Relaxed structures from a DFT study of the reaction SiH2I2* → SiH2I* + I* on Co/Si-terminated CoSi(100) precovered with 5.1 I per nm²

They can include metastable forms and reference structures, such as a clean host or a free molecule. Learned potentials proposed many of the starting structures, and made any amorphous part.

A slab (Co48I6Si48), relaxed in rev-vdW-DF2 with the first 48 atoms held:
102
Lattice="12.4992 0 0 -3.1248 9.3744 0 0 0 25" pbc="T T F"
Co 0 2.219 6
Co 6.25 2.219 6
Co 3.125 5.344 6
Co 9.374 5.344 6
Co 0 8.469 6
Co 6.25 8.469 6
Si 0.983 0 6.055
Si 7.232 0 6.055
Si 4.107 3.125 6.055
Si 10.357 3.125 6.055
Si 0.983 6.25 6.055
Si 7.232 6.25 6.055
Si 4.687 0.58 6.874
Si 10.937 0.58 6.874
Co 2.468 1.562 6.929
Co 8.718 1.562 6.929
Si 1.562 3.704 6.874
Si 7.812 3.704 6.874
Co -0.657 4.687 6.929
Co 5.593 4.687 6.929
Si -1.562 6.829 6.874
Si 4.687 6.829 6.874
Co 2.468 7.812 6.929
Co 8.718 7.812 6.929
Co 4.687 2.468 8.21
Co 10.937 2.468 8.21
Co 1.562 5.593 8.21
Co 7.812 5.593 8.21
Co -1.562 8.718 8.21
Co 4.687 8.718 8.21
Si 0.58 1.562 8.264
Si 6.829 1.562 8.264
Si 3.704 4.687 8.264
Si 9.954 4.687 8.264
Si 0.58 7.812 8.264
Si 6.829 7.812 8.264
Co 5.344 0 9.139
Co 11.594 0 9.139
Si 3.125 0.983 9.084
Si 9.374 0.983 9.084
Co 2.219 3.125 9.139
Co 8.469 3.125 9.139
Si 0 4.107 9.084
Si 6.25 4.107 9.084
Co -0.906 6.25 9.139
Co 5.344 6.25 9.139
Si 3.125 7.232 9.084
Si 9.374 7.232 9.084
Co 0.014 2.214 10.42
Co 6.24 2.202 10.443
Co 3.146 5.347 10.424
Co 9.394 5.347 10.407
Co 0.024 8.491 10.43
Co 6.262 8.455 10.407
Si 0.988 0.015 10.477
Si 4.099 3.105 10.527
Si 10.366 3.125 10.475
Si 7.237 6.242 10.476
Si 0.995 6.269 10.478
Si 4.106 9.36 10.486
Si 10.941 0.553 11.316
Co 8.745 1.526 11.276
Si 1.558 3.688 11.318
Si 7.831 3.687 11.271
Co 5.609 4.642 11.339
Co -0.655 4.674 11.283
Si -1.555 6.811 11.293
Si 4.72 6.799 11.305
Co 8.716 7.798 11.315
Si 4.682 0.583 11.375
Co 2.488 1.543 11.379
Co 2.473 7.834 11.385
Co 10.966 2.479 12.577
Co 1.592 5.62 12.556
Co 7.881 5.588 12.567
Co -1.563 8.709 12.56
Co 4.728 8.712 12.595
Co 4.694 2.455 12.738
Si 0.555 1.515 12.799
Si 6.892 1.49 12.756
Si 3.687 4.648 12.804
Si 6.833 7.748 12.791
Si 0.587 7.844 12.823
Si 10 4.663 12.883
Co 8.48 3.044 13.359
Co -0.904 6.206 13.398
Si 9.426 0.924 13.487
Co 2.152 3.051 13.479
Si 6.419 4.045 13.475
Si 0.043 4.103 13.478
Co 5.379 6.102 13.464
Si 3.272 7.11 13.495
Si 9.462 7.152 13.461
Co 8.445 9.243 13.491
Co 5.305 0.028 13.638
Si 3.016 0.853 13.706
I 5.395 2.092 15.388
I 10.6 0.323 15.835
I 1.258 3.712 15.84
I 2.366 7.785 15.788
I 5.735 5.844 15.949
I 2.153 0.027 16.073
